Within r2SCAN, a vacant N site near the interface of Si<sub>3</sub>N<sub>4</sub> on both polar faces of Al<sub>0.25</sub>Ga<sub>0.75</sub>N (Al<sub>0.25</sub>Ga<sub>0.75</sub>N (000-1) N-face against Si<sub>3</sub>N<sub>4</sub>, interface 2, 0.8 Å into Al<sub>0.25</sub>Ga<sub>0.75</sub>N, site bonded to 3 Ga + 1 Si) (remark: one site in one model; one charge is only metastable; the same calculation in HSE06 missed its lab check) is found to have an energy of the +2/+1 transition level relative to the valence-band edge of Al<sub>0.25</sub>Ga<sub>0.75</sub>N of -0.14 eV and an energy of the -1/-2 transition level relative to the valence-band edge of Al<sub>0.25</sub>Ga<sub>0.75</sub>N of 3.58 eV.

Within r2SCAN, Al<sub>2</sub>O<sub>3</sub>/Al<sub>0.25</sub>Ga<sub>0.75</sub>N(0001) interface with a nearby oxygen vacancy (Ga-face (0001) Al<sub>0.25</sub>Ga<sub>0.75</sub>N/a-Al<sub>2</sub>O<sub>3</sub> interface 1, site 2.7 Å into the Al<sub>2</sub>O<sub>3</sub>, bonded to 4 Al) (remark: one site in one model; a metastable level in HSE06; includes a wider rearrangement of the stack; the same calculation in HSE06 missed its lab check) is found to have an energy of the +1/0 transition level relative to the valence-band edge of Al<sub>0.25</sub>Ga<sub>0.75</sub>N of 2.15 eV.